Calculated properties

LAK on r2SCAN geometries predicts that a Ga atom (bonded to 4 O; 3.67 Å from the defect) at an O vacancy holding one H (charge +1; as H on metal; the missing O was bonded to 2 Ga and 1 Zn; nearest metals Ga at 1.8 Å, Ga at 1.9 Å, Zn at 2.2 Å, Ga at 2.9 Å and Zn at 3.4 Å) in amorphous InGaZnO_x (In/Ga/Zn molar ratio 1/3/2) (remark: such values missed their lab check; a learned potential made the glass) has a ⁷¹Ga quadrupolar coupling constant C_Q of 10.7 MHz. CCSD(T)//ωB97X-D3(BJ) gives the gas-phase oxidative addition Rh(CH2CHCH2)(CO) + HBr → RhH(CH2CHCH2)Br(CO) (remark: the same calculation in ωB97M-V missed its lab check on transition metals' reaction enthalpies) a molar reaction enthalpy Δ_rH at T = 298 K of -129.4 kJ/mol. DD-RSH-CAM predicts that a beryllium-on-hafnium substitution (BeHf) in zircon-type hafnium orthosilicate has a distance between Be and its nearest neighbor O in the -1 charge state of 1.54 Å, a distance of the Be atom from the lattice site, charge -1 of 1.21 Å, a distance between Be and its nearest neighbor O in the -2 charge state of 1.55 Å and a distance of the Be atom from the lattice site, charge -2 of 1.17 Å. r2SCAN+rVV10 predicts that the band of the antisymmetric C-H stretch of CH3 bonded to Al (10 modes per cell) at the reacting site after the step O-SiMe3* + Al2Me6 → O-Al2Me5* + SiMe4 (earlier: SiMe3(NMe2) binds at O-H and loses NMe2 as HNMe2) on hydroxylated α-Al₂O₃(0001) with a bridging OH density of 15.3 nm⁻² (cell area 1.4 nm²) (remark: not checked against measurements; the product may have lower forms) has a surface-normal component of the infrared intensity per cell of 32 km/mol. r2SCAN meta-GGA gives N-segregated Cu(111)/Ti(0001) coincidence interface (one impurity atom per 0.66 nm², near-coincidence match of 4:3 surface cells, in-plane rotation 30°, misfit accommodated by straining the titanium -0.6% and -0.6%) (remark: not checked against measurements; an idealized interface, with no sites tried inside the Ti; a lower, rearranged form isn't counted; the conductor would break within itself first) an energy to move a solute from an interstitial site in bulk Cu to the Cu fracture surface (negative if bound) of -0.66 eV. rev-vdW-DF2//r2SCAN+rVV10 predicts that the etch step (*O)3Si(OH) + HF(g) + NH3(g) → (*O)3SiF + H2O(g) + NH3(g) (HF replacing OH, with NH3 as the proton's relay) on OH-covered SiO₂ (101) surface (α-cristobalite model) with 4.9 (Si-O)3Si-OH groups per nm² (1.63 nm² surface cell) (remark: r2SCAN+rVV10 missed its lab check on barriers; a higher saddle may lie on the way; the saddle covers only a later part of the step) has a relative energy of the transition state, with the separated reactants as zero of -0.57 eV. r2SCAN+rVV10 with PBEsol's Born charges and ε∞ gives a rutile cell of 16 TiO₂ formula units in which 1 Sc and 1 P occupy Ti sites (lowest-energy configuration found, zero stress, Fmm2, ideal rutile axes a ≤ b, single domain at 0 K, clamped strain) (remark: this method missed its lab check; a very soft mode makes the permittivity uncertain along one axis; functionals disagree on whether it's polar; the cell is polar, so this may be a frozen ferroelectric's response; undoped rutile TiO2 comes out much too soft) an avg. static dielectric constant κ of 357, a static ε_r (E ∥ a) of 228, a total (electronic + ionic) dielectric constant along b of 228 and an ε_c(0) of 610. optB88-vdW//rev-vdW-DF2 predicts that atomic I adsorbed on Si-terminated C54-TiSi2(111) precovered with 4.4 CH3CH(CH3)O per nm² (surface cell area 1.36 nm²) (remark: the same calculation in rev-vdW-DF2 missed its lab check on clean surfaces; the surface itself rearranges; the layer rearranges into a higher form than its reference, and a lower one may exist; the layer has a lower arrangement that the search missed; the search may have missed a lower arrangement of the layer) has a binding energy to the surface (negative if bound) of -2.12 eV and a coverage-induced change in adsorption energy from the clean surface (positive if weaker) of 0.32 eV. PW6B95-D3(BJ)//ωB97X-D3(BJ) predicts that the gas-phase ligand exchange WBr5 + Al(C2H5)3 → W(C2H5)Br4 + Al(C2H5)2Br (remark: not checked against measurements; strong spin-orbit coupling is left out) has a molar reaction enthalpy Δ_rH at T = 298 K of -92.2 kJ/mol. r2SCAN-D4/SMD//B3LYP-D4 predicts that Si–Ge bond cleavage in Si(SiH₃)₂(OH)-GeH₃ (a cluster model of SiGe) by OH⁻ in aqueous solution (3 additional explicit water molecules, 1 M etchant, associative mechanism) (remark: this method missed its lab check; ωB97M-V's barriers for Ge and SiGe are far above those from measured etch rates) has a Gibbs energy of activation at 25 °C taken as the largest increase from the reactants or any preceding minimum of 52.1 kJ/mol and a log10 of the pseudo-first-order Eyring rate constant per bond in s⁻¹ at 25 °C and 1 mol/L etchant of 3.7. rev-vdW-DF2 predicts that the reaction CH3OH* → CH2OH* + H* on Rh(211) precovered with 1.7 (EtCp) per nm² (1.78 nm² cell) has a d_TS(C-H), breaking bond of 1.44 Å, a magnitude of the imaginary vibrational wavenumber at the saddle point, slab kept rigid of 828 cm⁻¹, a total net Bader charge of the adsorbed species in the TS geometry of -0.05 e and a ZPE correction to the forward barrier of -0.16 eV. LAK ΔSCF on r2SCAN geometries predicts that a Ga atom (neighbours O at 1.80, 1.84 and 1.91 Å; H at 1.60 Å; nearest metal Zn at 2.72 Å; 1.6 Å from the defect) at an O vacancy holding two H (charge 0; as two H on metals; the missing O was bonded to 2 Ga and 1 Zn; nearest metals Ga at 1.8 Å, Ga at 1.9 Å, Zn at 2.5 Å, Ga at 2.6 Å and Zn at 3.2 Å) in amorphous InGaZnO_x (In/Ga/Zn molar ratio 1/3/6) (remark: not checked against measurements; a learned potential made the glass) has a core-electron binding energy shift ΔCEBE of Ga 2p from the Ga mean in the defect-free film of 0.45 eV. rev-vdW-DF2 gives an ordered monolayer of the sulfonic acid C8H18O3S (R-SO3H → RSO3* + H*, R = octyl, H* on a surface anion) on pristine (110) surface of rutile GeO₂ (2.8 × 10¹⁴ molecules/cm², 1 per cell) (remark: this kind of calculation missed its lab check; sensitive to the slab's thickness) a monolayer thickness d between the uppermost atoms of the uncoated substrate and of the molecules, neglecting H of 7.1 Å. HSE06 on r2SCAN geometries predicts that an O atom (bonded to 3 Ga; 3.93 Å from the defect) at an O vacancy (charge 0; the missing O was bonded to 2 Ga; nearest metals Ga at 1.4 Å, Ga at 1.6 Å, Ga at 2.7 Å, Ga at 3.6 Å and Ga at 3.6 Å) in Ga₂O₃ in the amorphous state (remark: such values missed their lab check; a learned potential made the glass) has a ¹⁷O quadrupolar coupling constant C_Q of 5.42 MHz. r2SCAN with semicore states gives an O atom (bonded to 3 In at 2.03 to 2.11 Å) in amorphous In-Ga-Zn oxide (In:Ga:Zn = 3:2:1) (defect-free, quenched sample 8) (remark: such values missed their lab check; a learned potential made the glass) a ¹⁷O quadrupolar coupling constant C_Q of 6.17 MHz. HSE06 hybrid DFT gives Be on Al's site next to a vacancy of As in zinc-blende AlAs in F-43m (in its lowest form at each charge) (remark: not checked against measurements) a CTL (+2/0) referenced to the valence band edge, cell volume changed hydrostatically by -1.5% of 0.560 eV, a CTL (+2/0) referenced to the valence band edge, cell volume changed hydrostatically by +1.5% of 0.769 eV, a charge transition level ε(+2/0) relative to the VBM at +2% biaxial strain in the (001) plane, most favorable defect orientation of 0.683 eV and a thermodynamic transition level (+2/0) relative to the valence band maximum, uniaxial stress along [110] giving +1% strain, energetically preferred orientation of 0.658 eV. r2SCAN+rVV10 predicts that the band of the C-C stretch of CH bonded to two C and Ru (mixed with the bend of CH bonded to two C and Ru; the highest in wavenumber of 4 such; one mode per cell) at the reacting site after the step C5H5* → C5H4* + H* (earlier: Cp is adsorbed alone) on bare Ru(0001) (1.0 nm² cell) (remark: not checked against measurements; the product may have lower forms) has a surface-normal component of the infrared intensity per cell of 0.0 km/mol. HSE06 at r2SCAN's lattice gives a nitrogen–lanthanum defect pair (NO–LaZr) in monoclinic zirconium oxide in P2₁/c (charge state 0, 4-fold coordinated O site, C1 symmetry) a N–O bond length at the defect of 1.487 Å. transition-state theory on r2SCAN+rVV10 predicts that one Co atom adsorbed on the Cu(110) slab with an applied equibiaxial tensile strain of 1.5% (remark: not checked against measurements; the adatom is metastable, as it's lower once it enters or rearranges the surface; the prefactor is assumed, and may be tenfold off) has an adatom-surface atom exchange rate per path at 25 °C of 1.3e+06 s⁻¹, an adatom-surface atom exchange rate per path at 100 °C of 2.3e+07 s⁻¹, an adatom-surface atom exchange rate per path at 250 °C of 6.4e+08 s⁻¹ and an adatom-surface atom exchange rate per path at 400 °C of 4.1e+09 s⁻¹. HSE06 on r2SCAN+rVV10 geometries predicts that layered hexagonal phase of GaN containing beryllium at 25% and tin at 25% of the cation sites, constrained to stay flat (0 GPa, Ga₂₄Be₁₂Sn₁₂N₄₈ quasirandom supercell, single configuration) (remark: not checked against measurements) has a valence-band maximum relative to that of the wurtzite phase, aligned at the anions of 0.88 eV and a conduction band minimum relative to that of the wurtzite phase, anion-aligned of -0.07 eV. transition-state theory on rev-vdW-DF2 gives a single Os adatom on unpassivated Ti-terminated TiN(111) (remark: the same calculation in r2SCAN+rVV10 missed its lab check on barriers; the program warned about an electronic state) a site-to-site jump frequency per path along the easiest direction at 25 °C of 6.2e+06 s⁻¹, a site-to-site jump frequency per path along the easiest direction at 100 °C of 7.7e+07 s⁻¹, a site-to-site jump frequency per path along the easiest direction at 250 °C of 1.4e+09 s⁻¹ and a site-to-site jump frequency per path along the easiest direction at 400 °C of 6.7e+09 s⁻¹. r2SCAN with a full core hole gives the mean spectrum of 8 random O atoms in amorphous indium gallium oxide with an atomic In:Ga ratio of 1:5 (no defects, quench #4, broadening = 1 eV, energy calibrated to expt. ZnO peak) (remark: not checked against measurements; a learned potential made the glass) a X-ray absorption cross-section σ at O K-edge peak 1 of 2 of 1.16 Mb and an O K-edge absorption cross section at the 2nd of 2 peaks of 0.78 Mb. ωB97X-D3(BJ) predicts that the gas-phase oxidative addition Pt(CH3)2(cod) + SiH2Cl2 → Pt(SiH2Cl)(CH3)2(cod)Cl (cod: 1,5-cyclooctadiene) has a reaction entropy ΔS_r (298 K, 1 bar) of -180.1 J/(mol K) and a zero-point energy correction to the reaction enthalpy of 10.4 kJ/mol. r2SCAN+rVV10 predicts that Hf(NEtMe)4 adsorbed on Si0.5Ge0.5(100), with OH on each dimer's Si and H on its Ge, on alternate sides of the row (0.41 intact molecules per nm²) (remark: one random arrangement of the alloy; at best metastable, as a reacted form is lower in r2SCAN+rVV10) has an E_def,surf of 0.26 eV, a distortion energy of the adsorbate, E_dist,ads of 0.41 eV, an interaction energy of the deformed adsorbate and surface of -1.73 eV and a non-local dispersion part of the adsorption energy of -0.72 eV.